Relaxed structures from a DFT study of these cases:
- Si2Cl6 adsorbed on a full inhibitor layer of butanethiol (bound by BuSH → C4H9S* + ½ H2; 6.1 per nm²) on bare W(110)
- the reaction Si2Cl6 → Si(SiCl3)Cl2* + Cl* at a full inhibitor layer of butanethiol (bound by BuSH → C4H9S* + ½ H2; 6.1 per nm²) on bare W(110)
- the reaction [C4H9S]* + Si2Cl6 → Cl* + [C4H9S]Si(SiCl3)Cl2 at a full inhibitor layer of butanethiol (bound by BuSH → C4H9S* + ½ H2; 6.1 per nm²) on bare W(110)
- the reaction Si2Cl6 → Si2Cl5* + Cl* at a full inhibitor layer of butanethiol (bound by BuSH → C4H9S* + ½ H2; 6.1 per nm²) on bare W(110)
- Si2Cl6 adsorbed on a full inhibitor layer of butanethiol (bound by BuSH → C4H9S* + ½ H2; 6.1 per nm²), less one molecule per cell, on bare W(110)
- the reaction Si2Cl6 → Si(SiCl3)Cl2* + Cl* at a full inhibitor layer of butanethiol (bound by BuSH → C4H9S* + ½ H2; 6.1 per nm²), less one molecule per cell, on bare W(110)
- the reaction [C4H9S]* + Si2Cl6 → Cl* + [C4H9S]Si(SiCl3)Cl2 at a full inhibitor layer of butanethiol (bound by BuSH → C4H9S* + ½ H2; 6.1 per nm²), less one molecule per cell, on bare W(110)
- the reaction Si2Cl6 → Si2Cl5* + Cl* at a full inhibitor layer of butanethiol (bound by BuSH → C4H9S* + ½ H2; 6.1 per nm²), less one molecule per cell, on bare W(110)

They can include metastable forms and reference structures, such as a clean host or a free molecule. Learned potentials proposed many of the starting structures, and made any amorphous part.

A slab (C32Cl6H72S8Si2W84), relaxed in r2SCAN+rVV10 with the first 42 atoms held:
204
Lattice="12.9382 0 0 -5.9863 11.47 0 0 0 32.5" pbc="T T F"
W 3.862 0.273 6
W 11.586 0.819 6
W 6.373 1.365 6
W 1.159 1.912 6
W 8.883 2.458 6
W 3.669 3.004 6
W -1.545 3.55 6
W 6.179 4.096 6
W 0.965 4.643 6
W 8.69 5.189 6
W 3.476 5.735 6
W -1.738 6.281 6
W 5.986 6.827 6
W 0.772 7.374 6
W 8.497 7.92 6
W 3.283 8.466 6
W -1.931 9.012 6
W 5.793 9.558 6
W 0.579 10.104 6
W -4.635 10.651 6
W 3.09 11.197 6
W 0 0 8.235
W 7.724 0.546 8.235
W 2.51 1.092 8.235
W 10.235 1.639 8.235
W 5.021 2.185 8.235
W -0.193 2.731 8.235
W 7.531 3.277 8.235
W 2.317 3.823 8.235
W 10.042 4.37 8.235
W 4.828 4.916 8.235
W -0.386 5.462 8.235
W 7.338 6.008 8.235
W 2.124 6.554 8.235
W -3.09 7.101 8.235
W 4.635 7.647 8.235
W -0.579 8.193 8.235
W 7.145 8.739 8.235
W 1.931 9.285 8.235
W -3.283 9.832 8.235
W 4.441 10.378 8.235
W -0.772 10.924 8.235
W 11.58 0.829 10.447
W 6.367 1.358 10.447
W 8.854 2.462 10.44
W -1.712 6.264 10.433
W 5.761 9.572 10.422
W 3.858 0.253 10.477
W 1.156 1.913 10.46
W 3.681 2.991 10.459
W -1.551 3.548 10.493
W 6.159 4.126 10.471
W 0.974 4.623 10.486
W 8.7 5.21 10.483
W 3.496 5.753 10.506
W 6.004 6.844 10.533
W 0.778 7.359 10.486
W 8.508 7.928 10.492
W 3.283 8.461 10.472
W -1.934 8.99 10.5
W 0.565 10.117 10.453
W -4.613 10.637 10.461
W 3.085 11.212 10.455
W -0.015 0.052 12.556
W 5.006 2.172 12.645
W 7.52 3.291 12.582
W 2.318 3.801 12.63
W 10.023 4.354 12.624
W -0.515 8.215 12.643
W 7.012 8.93 12.632
W 1.925 9.292 12.637
W 4.383 10.374 12.599
W 7.681 0.554 12.67
W 2.528 1.075 12.652
W 10.155 1.63 12.723
W -0.236 2.714 12.71
W 4.801 4.837 12.734
W 7.374 6.077 12.717
W 2.175 6.55 12.674
W -2.927 6.97 12.708
W -3.313 9.846 12.739
W -0.766 10.866 12.699
W -0.381 5.412 12.754
W 4.637 7.657 12.838
S 8.46 7.905 14.235
S 11.811 1.121 14.373
S 8.936 2.926 14.499
S 0.715 3.986 14.453
S -1.288 6.903 14.542
Cl 5.663 6.18 14.572
Si 2.872 8.33 14.642
S 6.39 0.379 14.682
S 4.389 3.283 14.719
Cl 5.625 9.297 14.733
S -3.841 11.309 14.728
Cl 1.978 6.377 15.314
H 9.283 5.092 15.546
H 10.71 4.067 15.723
C 9.625 4.091 15.816
H 4.226 0.394 15.881
H 6.348 2.6 15.927
H -1.59 8.842 15.913
H 6.192 4.361 15.985
C -0.946 7.969 16.047
H 0.087 8.296 15.955
C 8.469 8.298 16.039
H 1.266 9.946 15.96
H 10.499 0.303 16.137
C 11.298 1.047 16.142
C 5.647 3.422 16.09
H 7.835 9.185 16.076
C 1.223 11.019 16.138
H 2.244 11.41 16.093
C 3.174 0.407 16.167
H -3.448 8.612 16.233
H 2.879 1.452 16.275
H 10.847 2.018 16.326
C 0.245 3.931 16.258
H -0.431 3.089 16.363
H -0.322 4.855 16.37
H 7.117 6.735 16.694
H 0.338 1.278 17.005
H 2.127 4.628 17.026
C 8.015 7.252 17.033
Si 3.48 8.217 16.958
H -2.023 6.473 17.144
H 6.627 11.131 17.111
C 12.351 0.719 17.176
H 9.147 2.539 17.234
H 1.891 2.905 17.204
C 9.118 3.634 17.175
H 8.793 6.498 17.162
H 6.004 0.869 17.332
C 1.38 3.869 17.258
H 8.067 3.902 17.255
C -1.186 7.157 17.306
C 4.966 3.336 17.445
H -2.536 10.152 17.414
C -3.096 11.089 17.437
C 0.538 11.384 17.446
H 4.469 2.37 17.544
H 4.181 4.088 17.514
H -0.304 6.535 17.464
H -4.155 10.815 17.48
Cl 4.593 6.582 17.593
H -0.236 10.642 17.669
Cl 4.493 9.754 17.907
H -1.973 4.042 18.205
Cl 1.808 8.037 18.194
H 6.802 8.533 18.247
C 9.894 4.211 18.354
H 6.52 4.45 18.407
H 9.771 5.295 18.378
C 7.728 7.964 18.362
H 8.134 0.901 18.465
H -2.466 8.369 18.531
C 7.493 0.024 18.623
H 10.758 0.652 18.625
C 11.771 1.058 18.551
H 11.65 2.141 18.615
H 6.704 2.719 18.55
C 5.963 3.524 18.585
C -1.445 7.984 18.563
H -4.425 8.701 18.553
H -0.789 8.859 18.569
H 2.172 10.634 18.631
C 3.242 0.375 18.718
H 4.275 0.722 18.67
C 0.848 4.109 18.673
H 0.213 4.999 18.668
H 2.623 1.278 18.773
H 0.205 3.279 18.975
H 2.589 5.138 19.432
H 6.834 6.291 19.42
C 7.617 7.037 19.563
C 12.607 0.557 19.715
H 0.668 0.995 19.701
H 9.536 2.547 19.705
C 9.453 3.636 19.694
C 1.953 4.291 19.698
H 6.73 10.94 19.673
H 2.584 3.403 19.755
H 8.556 6.512 19.751
H 8.413 3.89 19.905
H -1.839 6.286 19.866
C -1.239 7.199 19.852
C 6.799 0.116 19.973
H 6.115 0.965 20.027
C 5.344 3.593 19.973
H -0.193 6.909 19.971
H -2.196 10.191 20.006
H -3.916 10.574 20.043
C -2.917 11.01 19.98
H 4.728 4.487 20.084
H 4.71 2.727 20.175
H 0.232 10.68 20.168
H 10.063 4.026 20.512
H 7.369 7.603 20.464
H 12.145 0.81 20.671
H 6.117 3.622 20.745
H 1.543 4.474 20.694
H -1.521 7.794 20.724
H 7.524 0.223 20.782
H 3.226 0.143 20.877

A slab (C28ClH63S7W84), relaxed in r2SCAN+rVV10 with the first 42 atoms held:
183
Lattice="12.9382 0 0 -5.9863 11.47 0 0 0 32.5" pbc="T T F"
W 3.862 0.273 6
W 11.586 0.819 6
W 6.373 1.365 6
W 1.159 1.912 6
W 8.883 2.458 6
W 3.669 3.004 6
W -1.545 3.55 6
W 6.179 4.096 6
W 0.965 4.643 6
W 8.69 5.189 6
W 3.476 5.735 6
W -1.738 6.281 6
W 5.986 6.827 6
W 0.772 7.374 6
W 8.497 7.92 6
W 3.283 8.466 6
W -1.931 9.012 6
W 5.793 9.558 6
W 0.579 10.104 6
W -4.635 10.651 6
W 3.09 11.197 6
W 0 0 8.235
W 7.724 0.546 8.235
W 2.51 1.092 8.235
W 10.235 1.639 8.235
W 5.021 2.185 8.235
W -0.193 2.731 8.235
W 7.531 3.277 8.235
W 2.317 3.823 8.235
W 10.042 4.37 8.235
W 4.828 4.916 8.235
W -0.386 5.462 8.235
W 7.338 6.008 8.235
W 2.124 6.554 8.235
W -3.09 7.101 8.235
W 4.635 7.647 8.235
W -0.579 8.193 8.235
W 7.145 8.739 8.235
W 1.931 9.285 8.235
W -3.283 9.832 8.235
W 4.441 10.378 8.235
W -0.772 10.924 8.235
W 6.383 1.36 10.447
W 3.275 8.465 10.448
W 3.867 0.267 10.479
W 11.605 0.822 10.469
W 1.172 1.919 10.484
W 8.88 2.469 10.472
W 3.664 2.993 10.482
W -1.558 3.533 10.487
W 6.171 4.106 10.462
W 0.954 4.637 10.471
W 8.691 5.191 10.472
W 3.47 5.723 10.498
W -1.759 6.273 10.457
W 5.984 6.822 10.472
W 0.768 7.373 10.472
W 8.488 7.929 10.465
W -1.933 8.994 10.466
W 5.785 9.553 10.472
W 0.581 10.11 10.473
W -4.62 10.645 10.462
W 3.105 11.21 10.492
W 5.042 2.114 12.636
W -0.153 2.76 12.646
W 7.55 3.334 12.632
W 4.84 4.895 12.64
W -0.369 5.454 12.641
W 2.159 6.582 12.642
W -0.607 8.156 12.606
W 7.132 8.765 12.639
W 4.377 10.336 12.611
W -0.709 10.948 12.629
W 6.897 11.42 12.62
W 7.726 0.528 12.666
W 2.529 1.074 12.686
W 10.069 4.423 12.704
W 7.311 5.991 12.652
W -3.062 7.131 12.685
W 4.59 7.605 12.678
W 1.939 9.305 12.663
W -3.329 9.8 12.669
W 10.23 1.676 12.788
W 2.309 3.778 12.777
S 11.999 1.339 14.414
S 8.466 1.991 14.436
S 4.049 3.32 14.502
S 1.166 5.331 14.516
S 6.237 7.358 14.478
Cl 0.199 9.344 14.624
S -2.571 5.863 14.73
S -3.696 11.137 14.689
H 4.582 0.072 15.422
H 5.694 4.724 15.64
H 8.282 4.947 15.61
H 6.163 9.411 15.724
C 4.692 4.384 15.916
C 6.662 8.461 15.938
H 7.743 8.626 15.911
H 1.819 10.96 15.912
H 3.54 11.206 15.949
C -2.353 11.358 15.938
H 4.026 5.249 15.973
C 9.07 5.579 16.033
C 1.361 6.295 16.108
H 2.326 6.806 16.052
H 0.563 7.04 16.076
C 8.359 1.522 16.229
C 11.932 1.696 16.229
H -2.134 9.247 16.228
H -1.305 2.745 16.284
H 8.65 6.559 16.266
C 8.591 0.043 16.434
H 3.374 0.791 16.5
H 7.351 1.821 16.527
H 1.093 2.06 16.467
H 11.137 1.065 16.634
H 0.614 0.395 16.743
H 9.085 2.146 16.754
C -2.302 10.142 16.84
C 0.314 1.433 16.919
H 10.247 4.036 16.93
H 5.408 2.729 17.074
H 5.117 7.593 17.147
C 4.694 3.555 17.185
H 1.949 4.533 17.19
C 9.731 4.95 17.246
C 6.186 7.829 17.228
H 3.713 3.085 17.321
H 0.245 4.935 17.332
C 1.251 5.372 17.305
H -3.28 10.005 17.321
H 6.696 6.872 17.378
H -0.251 10.393 17.41
H -2.425 5.618 17.626
H 1.808 9.135 17.627
H 3.565 9.199 17.571
C -1.218 10.246 17.905
C 2.625 11.121 17.908
H 7.953 3.982 17.965
C 2.686 9.609 18.075
H 5.952 4.953 18.226
H -1.01 8.113 18.168
H 5.912 9.684 18.287
H 7.715 0.043 18.404
H 9.468 0.123 18.406
C 0.22 1.696 18.419
C 5.044 4.377 18.421
C 8.759 4.605 18.368
C 6.422 8.725 18.44
H 7.491 8.956 18.516
H -1.39 11.138 18.521
H -0.041 2.746 18.593
H 4.253 5.113 18.598
C 1.545 6.098 18.615
H 2.54 6.553 18.552
H 2.351 1.937 18.728
H 8.283 5.522 18.736
H 0.844 6.929 18.737
H 12.339 1.101 18.84
C -1.166 9.004 18.783
H 1.767 0.299 19.011
C 1.52 1.356 19.136
H 2.728 9.315 19.126
H 9.893 2.942 19.171
H -2.107 8.867 19.324
H 6.069 2.809 19.509
C 9.443 3.878 19.518
H -0.36 9.054 19.518
C 5.244 3.512 19.658
H 2.161 4.335 19.719
H 4.867 7.854 19.672
C 5.935 8.077 19.73
C 1.469 5.175 19.823
H 4.349 2.925 19.88
H 10.244 4.487 19.945
H 0.464 4.761 19.936
H 6.457 7.134 19.913
H 1.459 1.566 20.206
H 8.743 3.635 20.319
H 5.474 4.117 20.537
H 6.097 8.723 20.595
H 1.719 5.701 20.747

A molecule (C4Cl5H9SSi2), relaxed in r2SCAN+rVV10:
21
C4Cl5H9SSi2
C -1.472 1.291 2.478
C -0.867 1.629 1.123
C -1.07 0.508 0.11
C -0.412 0.826 -1.22
S -0.629 -0.529 -2.454
H -2.546 1.114 2.395
H -1.018 0.387 2.89
H -1.321 2.098 3.196
H 0.206 1.819 1.235
H -1.305 2.555 0.737
H -0.66 -0.425 0.508
H -2.139 0.33 -0.045
H 0.653 1.034 -1.1
H -0.86 1.704 -1.687
Si 1.262 -1.43 -2.373
Cl 3.6 -3.364 -0.466
Si 1.902 -2.253 -0.282
Cl 2.276 -0.71 1.01
Cl 0.427 -3.418 0.507
Cl 2.777 -0.15 -2.906
Cl 1.195 -3.014 -3.658
